First-principles data

When an ordered monolayer of the carboxylic acid C12H24O2 (R-COOH → RCOO* + ½ H2, R = undecyl) on bare Pt(111) surface (1-molecule cell, 3.75 molecules/nm²) is calculated with BEEF-vdW on rev-vdW-DF2 geometries (remark: not checked against measurements), the energy of reaction per attached molecule starting from the unfunctionalised substrate and the gas (negative if downhill) is -0.69 eV and the work function of the surface without the monolayer is 5.92 eV. We ran r2SCAN+rVV10 on rev-vdW-DF2 geometries on an ordered monolayer of the sulfonic acid C10H5F17O3S (R-SO3H → RSO3* + H*, R = 1H,1H,2H,2H-perfluorodecyl, H* on a surface anion) on unmodified AlN (10-10) surface (2-molecule cell, 2.59 molecules/nm²) (remark: not checked against measurements) and found that its energy of reaction per attached molecule starting from the unfunctionalised substrate and the gas (negative if downhill) is -6.03 eV. When an ordered monolayer of the amine C8H19N (R-NH2 → RNH2*, R = octyl) on uncoated W2N(001) in the tetragonal β-Mo2N structure type (2-molecule cell, 3.64 molecules/nm²) is calculated with r2SCAN+rVV10 on rev-vdW-DF2 geometries (remark: not checked against measurements; the uncoated surface has a lower, rebuilt form), the energy of reaction per attached molecule starting from the unfunctionalised substrate and the gas (negative if downhill) is -2.10 eV. When an ordered monolayer of the silanetriol C10H7F17O3Si (O-H* + R-Si(OH)3 → O-Si(OH)2R* + H2O, R = 1H,1H,2H,2H-perfluorodecyl) on hydroxylated (-111) surface of monoclinic HfO2, with 2.3 terminal and 2.3 bridging OH per square nanometre (1-molecule cell, 2.29 molecules/nm²) is calculated with rev-vdW-DF2 (remark: not checked against measurements; the silanes aren't cross-linked; protons moved, so the layer isn't quite the equation's product; includes a rearrangement of the surface), the energy of reaction per attached molecule starting from the unfunctionalised substrate and the gas (negative if downhill) is -2.06 eV and the area-normalized reaction energy with respect to the uncoated substrate and the vapor (negative values favorable) is -4.7 eV/nm². We ran rev-vdW-DF2 on an ordered monolayer of the thiol C6H6S (R-SH → RS* + H*, R = phenyl, H* on a surface anion) on bare tetragonal SrTiO3(001), SrO-ended (1-molecule cell, 3.3 molecules/nm²) (remark: not checked against measurements) and found that its energy of reaction per attached molecule starting from the unfunctionalised substrate and the gas (negative if downhill) is -1.70 eV and its area-normalized reaction energy with respect to the uncoated substrate and the vapor (negative values favorable) is -5.6 eV/nm². When an ordered monolayer of the phosphonic acid C6H7O3P (R-PO(OH)2 → RPO3H* + H*, R = phenyl, H* on a surface anion) on unpassivated (0001) face of hexagonal La2O3 (2-molecule cell, 2.99 molecules/nm²) is calculated with BEEF-vdW on rev-vdW-DF2 geometries (remark: not checked against measurements; protons moved, so the layer isn't quite the equation's product; includes a rearrangement of the surface), the energy of reaction per attached molecule starting from the unfunctionalised substrate and the gas (negative if downhill) is -3.30 eV. When an ordered monolayer of the phosphonic acid C8H19O3P (R-PO(OH)2 → RPO3* + H2, R = octyl) on bare Ni(111) (3.85 molecules per nm², 1 per cell) is calculated with BEEF-vdW on rev-vdW-DF2 geometries (remark: not checked against measurements), the energy of reaction per attached molecule starting from the unfunctionalised substrate and the gas (negative if downhill) is -0.41 eV and the work function of the surface without the monolayer is 5.28 eV. When an ordered monolayer of the phosphonic acid C4H11O3P (R-PO(OH)2 → RPO3* + H2, R = butyl) on bare Au(111) surface (1-molecule cell, 4.58 molecules/nm²) is calculated with r2SCAN+rVV10 on rev-vdW-DF2 geometries (remark: not checked against measurements; without the herringbone reconstruction), the energy of reaction per attached molecule starting from the unfunctionalised substrate and the gas (negative if downhill) is 0.96 eV and the work function of the surface without the monolayer is 5.25 eV. We ran r2SCAN+rVV10 on rev-vdW-DF2 geometries on an ordered monolayer of the amine C18H39N (R-NH2 → RNH2*, R = octadecyl) on unmodified GaN (10-10) surface (2-molecule cell, 2.43 molecules/nm²) (remark: not checked against measurements; protons moved, so the layer isn't quite the equation's product) and found that its energy of reaction per attached molecule starting from the unfunctionalised substrate and the gas (negative if downhill) is -3.59 eV. When an ordered monolayer of the thiol C11H22S (R-SH → RS* + ½ H2, R = undec-10-enyl) on bare Rh(111) surface (2-molecule cell, 4.6 molecules/nm²) is calculated with BEEF-vdW on rev-vdW-DF2 geometries (remark: not checked against measurements), the energy of reaction per attached molecule starting from the unfunctionalised substrate and the gas (negative if downhill) is -2.15 eV and the work function of the surface without the monolayer is 5.36 eV. When an ordered monolayer of the phosphonic acid C6H2F5O3P (R-PO(OH)2 → RPO3H* + ½ H2, R = pentafluorophenyl) on bare Ta(110) surface (2-molecule cell, 4.35 molecules/nm²) is calculated with BEEF-vdW on rev-vdW-DF2 geometries (remark: not checked against measurements), the energy of reaction per attached molecule starting from the unfunctionalised substrate and the gas (negative if downhill) is -2.83 eV and the work function of the surface without the monolayer is 5.00 eV. When an ordered monolayer of the silanetriol C11H26O3Si (O-H* + R-Si(OH)3 → O-Si(OH)2R* + H2O, R = undecyl) on 4H-SiC(0001) slab whose top Si atoms each carry one OH (2-molecule cell, 4.88 molecules/nm²) is calculated with BEEF-vdW on rev-vdW-DF2 geometries (remark: not checked against measurements; on the hexagonally stacked one of this polytype's two terraces; the silanes aren't cross-linked), the energy of reaction per attached molecule starting from the unfunctionalised substrate and the gas (negative if downhill) is 0.17 eV. We ran rev-vdW-DF2 on an ordered monolayer of the phosphonic acid C12H11O3P (R-PO(OH)2 → RPO3H* + ½ H2, R = biphenyl-4-yl) on bare Ir(111) surface (2-molecule cell, 5.24 molecules/nm²) (remark: not checked against measurements; a thicker slab probably binds a little more strongly) and found that its energy of reaction per attached molecule starting from the unfunctionalised substrate and the gas (negative if downhill) is -1.76 eV and its area-normalized reaction energy with respect to the uncoated substrate and the vapor (negative values favorable) is -9.2 eV/nm². When an ordered monolayer of the amine C8H19N (R-NH2 → RNH2*, R = octyl) on pristine (001) facet of monoclinic-phase ZrO2 (2-molecule cell, 2.48 molecules/nm²) is calculated with BEEF-vdW on rev-vdW-DF2 geometries (remark: not checked against measurements; the surface may rebuild to a lower form; includes a rearrangement of the surface), the energy of reaction per attached molecule starting from the unfunctionalised substrate and the gas (negative if downhill) is -1.65 eV. When an ordered monolayer of the thiol C12H26S (R-SH → RS* + ½ H2, R = dodecyl) on bare WC(0001), ending in W (2-molecule cell, 3.9 molecules/nm²) is calculated with r2SCAN+rVV10 on rev-vdW-DF2 geometries (remark: not checked against measurements), the energy of reaction per attached molecule starting from the unfunctionalised substrate and the gas (negative if downhill) is -3.67 eV and the work function of the surface without the monolayer is 5.15 eV. We ran optB88-vdW on rev-vdW-DF2 geometries on an ordered monolayer of the alkene C10H20 (Si-H* + R-CH=CH2 → Si-CH2CH2R*, R = octyl) on Si(110) with every atop Si site capped by one H atom (2-molecule cell, 4.79 molecules/nm²) (remark: not checked against measurements) and found that its energy of reaction per attached molecule starting from the unfunctionalised substrate and the gas (negative if downhill) is -2.20 eV. When an ordered monolayer of the amine C8H19N (R-NH2 → RNH2*, R = octyl) on bare Nb(110) surface (2-molecule cell, 5.21 molecules/nm²) is calculated with rev-vdW-DF2 (remark: not checked against measurements), the energy of reaction per attached molecule starting from the unfunctionalised substrate and the gas (negative if downhill) is -1.43 eV, the area-normalized reaction energy with respect to the uncoated substrate and the vapor (negative values favorable) is -7.5 eV/nm² and the work function of the surface without the monolayer is 4.69 eV. When an ordered monolayer of the amine C4H11N (R-NH2 → RNH2*, R = butyl) on clean θ-TaN(0001) slab terminated in Ta (1-molecule cell, 4.48 molecules/nm²) is calculated with r2SCAN+rVV10 on rev-vdW-DF2 geometries (remark: not checked against measurements; the uncoated surface has a lower, rebuilt form), the energy of reaction per attached molecule starting from the unfunctionalised substrate and the gas (negative if downhill) is -1.43 eV. We ran BEEF-vdW on rev-vdW-DF2 geometries on an ordered monolayer of the carboxylic acid C5H10O2 (R-COOH → RCOO* + H*, R = butyl, H* on a surface anion) on bare MgO(100) (3.79 molecules per nm², 1 per cell) (remark: not checked against measurements) and found that its energy of reaction per attached molecule starting from the unfunctionalised substrate and the gas (negative if downhill) is -1.38 eV. We ran optB88-vdW on rev-vdW-DF2 geometries on an ordered monolayer of the amine C12H27N (R-NH2 → RNH2*, R = dodecyl) on bare rutile GeO2(110) (3.74 molecules per nm², 2 per cell) (remark: not checked against measurements; sensitive to the slab's thickness) and found that its energy of reaction per attached molecule starting from the unfunctionalised substrate and the gas (negative if downhill) is -2.88 eV. When an ordered monolayer of the carboxylic acid C13H26O2 (R-COOH → RCOO* + H*, R = dodecyl, H* on a surface anion) on bare rutile TiO2(110) (5.23 molecules per nm², 2 per cell) is calculated with rev-vdW-DF2 (remark: not checked against measurements; sensitive to the slab's thickness; not every molecule is bonded to the surface; protons moved, so the layer isn't quite the equation's product), the energy of reaction per attached molecule starting from the unfunctionalised substrate and the gas (negative if downhill) is -2.27 eV and the area-normalized reaction energy with respect to the uncoated substrate and the vapor (negative values favorable) is -11.9 eV/nm². We ran optB88-vdW on rev-vdW-DF2 geometries on an ordered monolayer of the phosphonic acid C18H39O3P (R-PO(OH)2 → RPO3H* + H*, R = octadecyl, H* on a surface anion) on unmodified RuO2 (110) surface (2-molecule cell, 5.1 molecules/nm²) (remark: not checked against measurements; r2SCAN+rVV10's magnetism here may be an artefact; not every molecule is bonded to the surface; protons moved, so the layer isn't quite the equation's product; without spin, though the layer may be magnetic) and found that its energy of reaction per attached molecule starting from the unfunctionalised substrate and the gas (negative if downhill) is -4.54 eV. We ran rev-vdW-DF2 on an ordered monolayer of the carboxylic acid C11H5F17O2 (R-COOH → RCOO* + ½ H2, R = 1H,1H,2H,2H-perfluorodecyl) on bare Ag(111) surface (1-molecule cell, 2.78 molecules/nm²) (remark: not checked against measurements) and found that its energy of reaction per attached molecule starting from the unfunctionalised substrate and the gas (negative if downhill) is -0.87 eV, its area-normalized reaction energy with respect to the uncoated substrate and the vapor (negative values favorable) is -2.4 eV/nm² and its work function of the surface without the monolayer is 4.77 eV. We ran optB88-vdW on rev-vdW-DF2 geometries on an ordered monolayer of the alcohol C12H26O (R-OH → RO* + ½ H2, R = dodecyl) on bare Co(0001) surface (1-molecule cell, 4.76 molecules/nm²) (remark: not checked against measurements) and found that its energy of reaction per attached molecule starting from the unfunctionalised substrate and the gas (negative if downhill) is -2.18 eV.